DFT results

crystalline AlF3 (R-3c), etch reaction AlF3(s) + HNMe2(g) → AlF2(NMe2)(g) + HF(g); HSE06-D3(BJ)//r²SCAN+rVV10 (remark: only r2SCAN+rVV10 has a lab check's verdict); ΔE_rxn per atom removed (overall reaction): 3.97 eV
As diffusion along the Σ9 (221)[1-10] STGB in fcc Cu; DFT (PBEsol) (remark: the same calculation in r2SCAN missed its lab check); energy barrier for migration along [1-10] of the pair formed by As on a Cu site and a Cu vacancy: 0.49 eV; energy barrier for migration along [11-4] of the pair formed by As on a Cu site and a Cu vacancy: 0.59 eV; E_m of the As interstitial/interstitialcy along [1-10]: 0.37 eV; E_m of the As interstitial/interstitialcy along [11-4]: 0.48 eV
cubic Nb (niobium) (Im-3m, No. 229), free-standing (100) nanofilm (thickness 2.99 nm), at 300 K, for charge transport in the [001] direction in a slab of 18 atomic planes; RPBE on rescaled r²SCAN geometries (remark: not checked against measurements); width-normalized ballistic conductance: 54.5 G₀/nm; ballistic conductance per unit area: 1.40 ×10¹⁵ S/m²; ballistic G/A as a fraction of the bulk value: 0.741; electrical conductivity normalized to the bulk value for the same constant relaxation time: 0.622
indium gallium oxide (amorphous, 1 In per 2 Ga), O atom (bonded to 1 In and 2 Ga; 3.90 Å from the defect) at an O vacancy (charge 0; the missing O was bonded to 4 In; nearest metals In at 1.9 Å, In at 2.1 Å, In at 2.2 Å, Ga at 3.3 Å and In at 3.6 Å); HSE06 on r²SCAN geometries (remark: such values missed their lab check; a learned potential made the glass); ¹⁷O quadrupole coupling constant (C_Q): 6.36 MHz
reaction AlH(CH3)2* → AlH(CH3)* + CH3* on Al-terminated θ-CuAl2(001) precovered with 15.7 Al per nm², slab cell with a surface area of 1.46 nm²; harmonic transition-state theory on RPBE//rev-vdW-DF2; base-10 logarithm of the forward reaction rate constant in s⁻¹ at 200 °C: 9.0; base-10 logarithm of the forward reaction rate constant in s⁻¹ at 300 °C: 9.5; base-10 logarithm of the forward reaction rate constant in s⁻¹ at 400 °C: 9.9; log10 k_b (s⁻¹ per site, unit coverages) at 300 °C: 5.7; log10 of the probability of reaction per surface impingement from the gas at 300 °C: -2.0
amorphous InGaZnO_x (In/Ga/Zn molar ratio 4/1/1), O atom (neighbours Ga at 1.81 Å (which has 4 O), In at 2.18 Å (6 O), In at 2.20 Å (5 O); 2.52 Å from the defect) at an O vacancy (charge +2; the missing O was bonded to 3 In and 1 Ga; nearest metals In at 2.2 Å, Ga at 2.2 Å, In at 2.4 Å, In at 2.7 Å and Zn at 3.0 Å); LAK ΔSCF on r²SCAN geometries (remark: not checked against measurements; a learned potential made the glass; includes a lasting rearrangement of the glass; without the cell's charged background, about 0.2 eV higher per unit of positive charge); O 1s XPS binding energy shift vs. the mean over O atoms in the defect-free film: 0.32 eV
monoclinic InGaZnO4 (IGZO) (P2/m, No. 10), Zn-on-In antisite defect, Ga and Zn ordered in rows, charge 0, spin 1/2, on the In site with 6 O at a mean 2.19 Å, about C2h symmetry; r²SCAN on HSE06 geometries; total spin population on the Ga atoms: -0.01 electrons; total spin population on the In atoms: -0.01 electrons; total spin population on the O atoms: 0.85 electrons; total spin population on the Zn atoms: 0.17 electrons
reaction Al(CH3CH(CH2)CH3)(CH2CHCH2)* → Al(CH3CH(CH2)CH3)* + CH2CHCH2* on Al/Ni-terminated NiAl(110); rev-vdW-DF2 (remark: this method missed its lab check; no saddle was found on the path); peak energy of the proposed reaction pathway with respect to the adsorbed reactant: 0.28 eV
the reaction Ni(acac)* + H* → Ni* + Hacac* on Si-terminated NiSi2(111), Hacac: acetylacetone (enol), acac: acetylacetonate; RPBE//rev-vdW-DF2 (remark: the barrier may be far too high, as the path may not begin at the reactant's lowest pose; only an estimate, as no saddle converged); E_act vs. separately adsorbed reactants: 1.22 eV
the reaction SiHCl* → SiCl* + H* on Si-terminated MnP-type RhSi(011) (axes b < a < c); harmonic transition-state theory on rev-vdW-DF2 (remark: this method missed its lab check on barriers); base-10 logarithm of the forward reaction rate constant in s⁻¹ at 200 °C: 8.4; base-10 logarithm of the forward reaction rate constant in s⁻¹ at 300 °C: 9.2; base-10 logarithm of the forward reaction rate constant in s⁻¹ at 400 °C: 9.8; log10 k_b (s⁻¹ per site, unit coverages) at 300 °C: 9.6
a bilayer of α-In2Se3-type Ga2S3 (fourfold side up) on α-In2Se3-type Ga2S3 (fourfold side down) sliding from AbBcA BcAaB to AbBcA CaBbC stacking, sites lettered from the bottom, anions in capitals; optB86b-vdW (remark: not checked against measurements; sensitive to the choice of valence shells); interlayer binding energy (in AbBcA BcAaB stacking): 20.56 meV/Å²; peak interlayer shear stress (out of AbBcA BcAaB stacking): 391 MPa
Ba on Mo's site in free-standing monolayer 2H-MoS2; dielectric-dependent range-separated hybrid r²SCAN (remark: a further charge may be stable); stable charge state at midgap Fermi level: 0.00 e; highest thermodynamically stable charge state: 1 e; lower end of the range of stable charges: -2 e
bcc iron (Im-3m, No. 229), substitutional Au atom; RPBE (remark: this method missed its lab check); relaxation volume: 13.0 Å^3; slope of the defect formation energy versus biaxial strain in the (110) plane (tensile positive): -159 meV/%; formation energy change per unit tensile strain under [100] uniaxial stress: -43 meV/%
Mo(110) (clean surface), reaction Si(OH)(OtBu)3 → Si(OtBu)3* + OH* (Si(OH)(OtBu)3 = tris(tert-butoxy)(hydroxy)silane), in-plane cell area 1.12 nm²; RPBE//r²SCAN+rVV10 (remark: r2SCAN+rVV10 missed its lab check on barriers; crowded by its periodic images; the adsorbed molecule has a nearly broken bond); E_TS − E_IS, with the adsorbed state as initial state (IS): -0.04 eV
Si(100)-(2×1) with two H per dimer, one on each dimer atom, reaction Si-H* + aniline → Si-NHPh* + H2, 10 Pa gas pressure, 1.18 nm² cell; transition-state theory on optB88-vdW//r²SCAN+rVV10 (remark: r2SCAN+rVV10 missed its lab check on sticking probabilities; a lower path may exist; with estimated vibrations); base-10 logarithm of the per-site net rate in s⁻¹ at 150 °C, assuming no competing reactions: -15.8; base-10 logarithm of the per-site net rate in s⁻¹ at 250 °C, assuming no competing reactions: -13.0; base-10 logarithm of the per-site net rate in s⁻¹ at 350 °C, assuming no competing reactions: -11.0; base-10 logarithm of the per-site net rate in s⁻¹ at 450 °C, assuming no competing reactions: -9.6
amorphous InGaZnO_x (In/Ga/Zn molar ratio 5/1/6), O atom (bonded to 2 In and 2 Zn; 3.88 Å from the defect) at an O vacancy (charge +2; the missing O was bonded to 1 In and 3 Zn; nearest metals Zn at 2.0 Å, In at 2.3 Å, Zn at 2.4 Å, Zn at 2.5 Å and In at 3.6 Å); LAK on r²SCAN geometries (remark: such values missed their lab check; a learned potential made the glass); ¹⁷O quadrupole coupling constant (C_Q): -2.92 MHz